First-principles data

Zn2CdMg2Se5 (R3m), under biaxial strain of +1% in the (0001) plane by DFT-r2SCAN → ΔE vs. the undeformed cell 1.588 meV atom⁻¹, average of the two in-plane principal stresses (tension taken as positive) 0.993 GPa
Al2O3 (Cmc21), under biaxial strain of +2% in the (001) plane by DFT-r2SCAN → ΔE vs. the undeformed cell 7.881 meV atom⁻¹, average of the two in-plane principal stresses (tension taken as positive) 5.038 GPa
HfSb2 (P4/nmm), sheared by +4.5% between the [110] and [001] axes by PET-OMAD-S (machine-learned potential) → ΔE vs. the undeformed cell 6.604 meV atom⁻¹, stress in shear 1.964 GPa
cubic BaF2 (Fm-3m), +1.6% biaxial strain in the (110) plane, other dimensions held by PET-OMat-S (machine-learned potential) → ΔE vs. the undeformed cell 3.742 meV atom⁻¹, average of the two in-plane principal stresses (tension taken as positive) 1.767 GPa
In4HgSb4S (R3m), uniaxial ε_[1-100] = +2%, ε_⊥ = 0 by DFT-r2SCAN → ΔE vs. the undeformed cell 2.545 meV atom⁻¹, uniaxial stress σ (positive in tension) 1.149 GPa
hawleyite (CdS), under biaxial strain of +1% in the (111) plane by PET-MAD-S 1.6 (machine-learned potential) → ΔE vs. the undeformed cell 1.574 meV atom⁻¹, average of the two in-plane principal stresses (tension taken as positive) 0.946 GPa
β-TeO3, under biaxial strain of -1.5% in the (11-20) plane by DFT-r2SCAN → ΔE vs. the undeformed cell 5.747 meV atom⁻¹, average of the two in-plane principal stresses (tension taken as positive) -5.467 GPa
rock-salt BaTe (Fm-3m), under biaxial strain of -0.75% in the (001) plane by DFT-PBEsol → ΔE vs. the undeformed cell 1.536 meV atom⁻¹, average of the two in-plane principal stresses (tension taken as positive) -0.676 GPa
In2AgPSe2 (I-4m2), under biaxial strain of -1% in the (001) plane by DFT-r2SCAN → ΔE vs. the undeformed cell 1.030 meV atom⁻¹, average of the two in-plane principal stresses (tension taken as positive) -0.611 GPa
O1-NiO2 (P-3m1), uniaxial ε_[1-100] = +1.5%, ε_⊥ = 0 by PET-MAD-S 1.6+D3(BJ) (machine-learned potential) → ΔE vs. the undeformed cell 2.455 meV atom⁻¹, uniaxial stress σ (positive in tension) 5.162 GPa
scheelite-type WSrO4, uniaxial ε_[110] = +1.6%, ε_⊥ = 0 by DFT-r2SCAN → ΔE vs. the undeformed cell 1.539 meV atom⁻¹, uniaxial stress σ (positive in tension) 2.037 GPa
Mg2AsP7 (P1), under biaxial strain of -1% in the (001) plane by DFT (LDA) → ΔE vs. the undeformed cell 1.394 meV atom⁻¹, average of the two in-plane principal stresses (tension taken as positive) -1.170 GPa
SnCoMg2 (P63/mmc), uniaxial strain ε = +2% along [11-20] by SevenNet-0 (machine-learned potential) → ΔE vs. the undeformed cell 1.345 meV atom⁻¹, uniaxial stress σ (positive in tension) 1.174 GPa
SnSi5 (Imm2), uniaxial strain ε = -4.5% along [001] by DFT (LDA) → ΔE vs. the undeformed cell 13.79 meV atom⁻¹, uniaxial stress σ (positive in tension) -4.226 GPa
AlAsSiSe (P3m1), uniaxial strain ε = +1% along [11-20] by r2SCAN+D3(BJ) → ΔE vs. the undeformed cell 0.820 meV atom⁻¹, uniaxial stress σ (positive in tension) 1.106 GPa
Ru, uniaxial strain ε = +3% along [0001] by GFN1-xTB (tight binding) → ΔE vs. the undeformed cell 16.08 meV atom⁻¹, uniaxial stress σ (positive in tension) 11.19 GPa